Simulation summary

Cu substituting for Hf in cubic Hf3N4 (I-43d) (1 in 12) was studied in HSE06 hybrid DFT (remark: doubtful: a missing or small moment may come from starting with too little spin, or none), where its calculated gap between filled and empty levels equals 0.000 eV. Within HSE06 hybrid DFT, Zn2Sn2PAs3 (P1) is found to have a calculated band gap of 0.99 eV. Within PET-OMAD-S+D3(BJ) (machine-learned potential), a (110) slab of CaV2O6 (calcium metavanadate) (C2/c) (14.0 Å thin film) is found to have a surface energy of 0.57 J/m2. Within r2SCAN meta-GGA, a neutral Mn-on-Pd antisite (site 1 of 4) in MnNi2Pd9 (P4/mmm) (48-atom simulation cell) is found to have a mean outward shift of the defect site's first shell of neighbours of -0.010 Å and a largest shift of a host atom of 0.085 Å. Within vdW-DF2, a substitutional S impurity at the O site (6-fold site) in LTO lanthanum cuprate (1 out of 16) is found to have a density of states within about 0.4 eV of the Fermi level of 0.150 states/eV per atom. A substitutional Cd impurity at the Ag site in AgGaO4Pt (Imma) (1 out of 4) was studied in DFT (PBEsol) (remark: doubtful), where its net spin moment of the cell equals 0.162 μB and its largest spin moment on one atom equals 0.039 μB. Within HSE06+D3(BJ), a freestanding sheet of TiTe (titanium monotelluride) (P4/nmm) (thickness of 4 layers) is found to have a calculated band gap of 0.00 eV. AgAlZr (10-10) (P-62m) (5.9 Å thin film) was studied in HSE06 hybrid DFT (remark: doubtful: it includes the strain energy of another functional's geometry), where its surface energy equals 1.96 J/m2. A substitutional Pb impurity at the Sn site in HfO6SnSr2 (I4/m) (1 out of 4) was studied in r2SCAN meta-GGA, where its substitution energy equals 3.16 eV. Within r2SCAN meta-GGA, a (100)-oriented slab of BiInSn (≈9-Å-thick layer) is found to have a work function of 4.03 eV. Within HSE06 hybrid DFT, a substitutional Ga impurity at the Ta site in θ-tantalum nitride (1 out of 18) is found to have a density of states within about 0.4 eV of the Fermi level of 0.154 states/eV per atom. Within r2SCAN+rVV10, I3Ni (R-3) is found to have an energy of formation of -0.47 eV/atom.